Calculated properties

HSE06 predicts that monoclinic GdMoO$_{4}$F (No. 14) has a calculated electronic band gap of 5.32 eV.
r²SCAN+rVV10 predicts that the (010) facet of orthorhombic CsYHgSe$_{3}$ (No. 63) (remark: about 2.3 eV more on a face of like energy) has an electron affinity χ from a semilocal functional of 1.20 eV and a semi-local DFT ionization potential (IP) of 3.09 eV.
RPBE gives the (110) surface of TmAuSn (F-43m) (slab: large) an adsorption energy of atomic hydrogen at the GGA-RPBE level of -0.313 eV.
r²SCAN predicts that rhombohedral Mn$_{5}$Pd$_{10}$In$_{4}$Sb (No. 166) has a magnetic moment per atom of 1.11 μB/atom.
r²SCAN+U gives CaFeO(AsO4) (P-1) (elements: metals) a lowest antisite pair formation energy of 1.92 eV.
r²SCAN gives Ba3Fe2WO9 (P63mc) a formation energy from the elements of -2.59 eV/atom.
r²SCAN gives the (310) facet of tetragonal BaMg$_{9}$Ag$_{2}$ (No. 141) a surface energy σ of 0.80 J m-2.
HSE06 predicts that monoclinic LuMoO$_{4}$ (No. 13) has a calculated electronic band gap of 1.65 eV.
HSE06 predicts that tetragonal Al$_{2}$SiS (No. 122) has a calculated electronic band gap of 1.75 eV.
r²SCAN+rVV10 gives tetragonal Ba$_{4}$Zn$_{4}$N (No. 139) an incompressibility of 26 GPa.
the study of a defect (r²SCAN, against HSE06's band edges, with one trapped carrier's self-interaction removed) gives substitutional indium on the germanium site (In$_{Ge}$) in tetragonal ordered BeGe$_{0.5}$Si$_{0.5}$N$_{2}$ (No. 82) a ΔH$_{f}$ of the defect at E$_{F}$ = E$_{VBM}$ + E$_{g}$/2 in its most favorable growth limit of 2.60 eV.
r²SCAN+rVV10 gives cubic ordered Hg$_{0.125}$Cd$_{0.875}$Te (No. 216) a magnetic moment per atom of 0.00 μB/atom.
r²SCANh gives tetragonal AlTi$_{15}$O$_{32}$ (No. 115) a calculated electronic band gap of 0.51 eV.
r²SCAN+rVV10 gives rhombohedral AuSiP (No. 160) a formation energy from the elements of -0.21 eV/atom.
r²SCAN+rVV10 predicts that monoclinic Ag$_{8}$In$_{7}$ZrTe$_{8}$Se$_{8}$ (No. 5) has a calculated electronic band gap of 0.00 eV.
r²SCAN predicts that the (10$\bar{1}$0) facet of hexagonal GdHg$_{5}$ (No. 189) has a WF of 4.03 eV.